| crystal | case | functional | remark | result |
|---|---|---|---|---|
| (2×2)-O/Ru(0001) (0.25 ML, hcp hollow) | N atom (bonded to C and N, and to Ru of the surface) of intact adsorbed 1,2,4-triazole, surface concentration Γ = 0.99 nm⁻² | r²SCAN on r²SCAN+rVV10 geometries | - | Q_Bader of N (ground state) -0.77 e; N Bader charge (core-hole state, incl. hole charge) -0.82 e; gain in QTAIM electron population of the adsorbate due to the core hole (exaggerates the charge transfer) 0.60 |
| (101)-oriented α-cristobalite SiO₂ with a single-silanol surface concentration of 4.9 × 10¹⁴ cm⁻² | N atom (in C16H41N4Nb; bonded to H, 2 C and Nb; donating an H bond to O; N-C 1.48 to 1.50 Å, N-Nb 2.29 Å) of reacted Nb(NtBu)(NEt2)3 (turned into C16H41N4Nb (with H2 from the slab, on O)), surface concentration Γ = 0.61 nm⁻² | r²SCAN on r²SCAN+rVV10 geometries | other products may be lower | Q_Bader of N (ground state) -1.24 e; N Bader charge (core-hole state, incl. hole charge) -1.21 e; gain in QTAIM electron population of the adsorbate due to the core hole (exaggerates the charge transfer) 0.12 |
| amorphous Al2O3 with 7.2 OH per nm² | N atom (in C10H31N5Ta; bonded to 2 C and Ta; one of 4 alike) of reacted Ta(NMe2)5 (turned into C10H31N5Ta (with H from the slab, on O)), coverage 0.45 per nm² | r²SCAN on r²SCAN+rVV10 geometries | one small patch, and a learned potential made the glass; the surface is metastable, as it has a lower form; other products may be lower | Q_Bader of N (ground state) -1.29 e; N Bader charge (core-hole state, incl. hole charge) -1.19 e; gain in QTAIM electron population of the adsorbate due to the core hole (exaggerates the charge transfer) 0.08; full span of initial-state N 1s XPS shifts within the set of like atoms (highest − lowest) 0.38 eV |
| α-GaN | gallium–nitrogen divacancy, net charge 0 e | r2SCAN | - | mean Bader charge per atom for 2 N atoms lying 2.5 Å from the defect center -1.57 e; Bader effective charge of an individual N atom at a distance of 2.6 Å from the defect center -1.57 e; mean Bader charge per atom for 3 Ga atoms lying 2.8 Å from the defect center 1.50 e; Bader effective charge of an individual Ga atom at a distance of 3.0 Å from the defect center 1.62 e; mean Bader charge per atom for 4 Ga atoms lying 3.3 Å from the defect center 1.62 e; mean Bader charge per atom for 2 Ga atoms lying 3.7 Å from the defect center 1.62 e |
| beta-Si₃N₄ | Ti substitutional on Si adjacent to a N-site vacancy, charge -1, on the N site with 3 Si at 1.73 Å, atom: N with 2 Si at 1.69 to 1.70 Å and 1 Ti at 1.96 Å, 2.0 Å from the defect | r2SCAN | the vacancy's electrons may be shared out unevenly | QTAIM atomic charge of N in the ground state -2.11 e; defect-induced change in the Bader charge on nitrogen 0.20 e |
| bare TiN (100) substrate | surface N atom (bonded to 5 Ti, and to In of the adsorbate; level with the adsorbate-free surface's top heavy atom) beside intact adsorbed InMe3, surface concentration Γ = 0.86 nm⁻² | r²SCAN on r²SCAN+rVV10 geometries | - | Q_Bader of N (ground state) -1.80 e; N Bader charge (core-hole state, incl. hole charge) -1.50 e |
| bare Rh(111) | N atom (bonded to 2 C and Ta; one of 2 alike) of intact adsorbed Ta(NMe2)5, coverage 1.01 per nm² | r²SCAN on r²SCAN+rVV10 geometries | at best metastable, as a reacted form is lower | Q_Bader of N (ground state) -1.23 e; full span of initial-state N 1s XPS shifts within the set of like atoms (highest − lowest) 0.21 eV |
| hydroxylated anatase TiO2(001), with 4.7 terminal OH per nm² | N atom (in C11H24HfN3; bonded to 2 C and Hf; N-C 1.44 to 1.45 Å, N-Hf 2.01 Å) of reacted HfCp(NMe2)3 (turned into C11H24HfN3 (with H from the slab, on O)), coverage 0.78 per nm² | r²SCAN on r²SCAN+rVV10 geometries | the real surface's full reconstruction is left out; other products may be lower | Q_Bader of N (ground state) -1.27 e; N Bader charge (core-hole state, incl. hole charge) -1.19 e; gain in QTAIM electron population of the adsorbate due to the core hole (exaggerates the charge transfer) 0.10 |